At the BEEF-vdW on rescaled rev-vdW-DF2 geometries level, interstitial N in the Cu(100) subsurface (1.7 N atoms/nm², most stable site up to 2.15 Å deep) (remark: the same calculation in rev-vdW-DF2 missed its lab check on pure metals) shows an E_abs = E(host + N) − E(host) − [E(NH3, gas) − 3/2 E(H2, gas)] of 3.25 eV and an energy referenced to nitrogen adsorbed on the surface of 1.60 eV. According to r²SCAN+rVV10 on rescaled rev-vdW-DF2 geometries, C absorbed interstitially just under the Si-terminated PtSi(011) surface (axes b < a < c, 1.3 C atoms/nm², most stable site up to 2.37 Å deep) (remark: the same calculation in rev-vdW-DF2 missed its lab check on pure metals; a host atom moved far off its site) has a carbon absorption energy from CH4 gas with release of 2 H2 to the gas phase (positive = endothermic) of 4.37 eV and an energy referenced to carbon adsorbed on the surface of 0.87 eV. At the rev-vdW-DF2 level, C at a subsurface interstitial site of the Ni/Si-terminated NiSi(111) surface (axes b < a < c, 1.3 C atoms/nm², most stable site up to 2.15 Å deep) (remark: this method missed its lab check on pure metals; a host atom moved far off its site) shows a carbon absorption energy from CH4 gas with release of 2 H2 to the gas phase (positive = endothermic) of 2.88 eV and an energy referenced to carbon adsorbed on the surface of 0.91 eV. According to rev-vdW-DF2, H absorbed interstitially just under the Si-terminated IrSi(011) surface (axes b < a < c, 1.3 H atoms/nm², most stable site up to 2.15 Å deep) (remark: this method missed its lab check on pure metals) has an absorption energy of H relative to ½ H2(g) (negative = exothermic) of 0.62 eV and an energy referenced to hydrogen adsorbed on the surface of 1.05 eV. According to BEEF-vdW on rescaled rev-vdW-DF2 geometries, B at a subsurface interstitial site of the Al/Ni-terminated NiAl(110) surface (1.4 B atoms/nm², most stable site 2.15 to 4.3 Å deep) (remark: the same calculation in rev-vdW-DF2 missed its lab check on pure metals; a whole plane shifted sideways, so it may depend on the slab's size) has an E_abs = E(host + B) − E(host) − [E(BH3, gas) − 3/2 E(H2, gas)] of 1.49 eV and an energy referenced to boron adsorbed on the surface of 1.56 eV. At the RPBE on rescaled rev-vdW-DF2 geometries level, Si-terminated C54-TiSi2(111) with subsurface interstitial C (axes a < b < c, 1.5 C atoms/nm², most stable site 2.15 to 4.3 Å deep) (remark: the same calculation in rev-vdW-DF2 missed its lab check on pure metals; the clean surface is partly reconstructed) shows a carbon absorption energy from CH4 gas with release of 2 H2 to the gas phase (positive = endothermic) of 3.38 eV. At the BEEF-vdW on rescaled rev-vdW-DF2 geometries level, interstitial C in the Mo(110) subsurface (1.8 C atoms/nm², most stable site 2.15 to 4.3 Å deep) (remark: the same calculation in rev-vdW-DF2 missed its lab check on pure metals) shows a carbon absorption energy from CH4 gas with release of 2 H2 to the gas phase (positive = endothermic) of 2.38 eV and an energy referenced to carbon adsorbed on the surface of 1.24 eV. At the rev-vdW-DF2 level, interstitial Cl in the Ir(111) subsurface (1.7 Cl atoms/nm², most stable site 2.15 to 4.3 Å deep) (remark: this method missed its lab check on pure metals; a whole plane shifted sideways, so it may depend on the slab's size; metastable, as a structure with a displaced host atom lies over 1 eV lower) shows a Cl absorption energy relative to gas-phase HCl − ½ H2 (negative = exothermic) of 8.15 eV and an energy referenced to chlorine adsorbed on the surface of 9.08 eV.